Simulation summary

bare WC(0001), ending in W, ordered monolayer of the carboxylic acid C11H5F17O2 (R-COOH → RCOO* + ½ H2, R = 1H,1H,2H,2H-perfluorodecyl), 2.28 molecules per nm², 1 per cell
functional: optB88-vdW on rev-vdW-DF2 geometries
remark: not checked against measurements; noisy by about 0.05 eV
bare-substrate work function: 5.10 eV

NH2/NH-terminated amorphous Si3N4 (4.3 NH2/nm², 4.3 NH/nm²), band of the bend of NH bonded to two Si (mixed with the rock of CH3 bonded to N; antisymmetric Si-N stretch of NH bonded to two Si; one mode per cell) at the reacting site after the step N-H* + Hf(NMe2)4 → N-Hf(NMe2)3* + HNMe2, 1.2 nm² cell
functional: PBEsol
remark: not checked against measurements; one small patch, and a learned potential made the glass; the product may have lower forms
I_IR per cell (E ⊥ surface): 1.9 km/mol

amorphous In-Ga-Zn-O (In:Ga:Zn = 3:2:1), In atom (bonded to 6 O; 2.92 Å from the defect) at interstitial H (charge +1; as a hydroxyl; nearest metals Zn at 2.4 Å, Ga at 2.5 Å, Zn at 2.5 Å, In at 2.9 Å and In at 3.1 Å)
functional: HSE06 on r2SCAN geometries
remark: such values missed their lab check, which had only other elements; a learned potential made the glass
¹¹⁵In NMR quadrupolar coupling parameter C_Q: 181 MHz

amorphous In-Ga-Zn-O (In:Ga:Zn = 1:3:6), O atom (bonded to 2 In and 2 Zn at 2.03 to 2.16 Å), defect-free, quenched sample 6
functional: LAK on r2SCAN geometries
remark: such values missed their lab check; a learned potential made the glass; the sign means little, as η is near 1
oxygen-17 quadrupolar coupling C_Q: 3.00 MHz

bare tetragonal SrTiO3(001), SrO-ended, after 2.5 O per nm² were each replaced by 2 F, removal of one surface atom as TiF4(g), 1.21 nm² cell
functional: RPBE//r2SCAN+rVV10
remark: not checked against measurements; an upper bound
lowest-energy removal cost among the sites examined, any ligands taken off the surface: 6.28 eV

HfO2 with the monoclinic P21/c structure and dual cation substitution by Y (6.25%) and W (3.12%), stress-free, one quasi-random Hf29Y2WO64 cell
functional: r2SCAN+rVV10
mean static relative permittivity at constant strain: 17.9
smallest principal static relative permittivity, strain-clamped: 14.5
middle eigenvalue of the static dielectric tensor at fixed strain: 18.8
largest principal static dielectric constant at fixed strain: 20.6

zinc-blende InP (space group F-43m), Be on In's site next to O on P's site, charge 0, atom: Be with 3 P at 2.14 Å, part of the defect
functional: HSE06 ΔSCF on r2SCAN geometries
remark: such values missed their lab check, which had only other elements; one k-point can split like atoms by about 0.3 eV
Be 1s core-level binding energy shift relative to substitutional Be on the In site in charge state -1: 0.61 eV

ZnO with dual cation substitution by Li (8.33%) and Sc (8.33%) in the layered-hexagonal (h-BN-type) phase, layers held planar, stress-free, one quasi-random Zn40Li4Sc4O48 cell
functional: LDA
remark: not checked against measurements
ΔE vs. wurtzite (B4): 57.7 meV per formula unit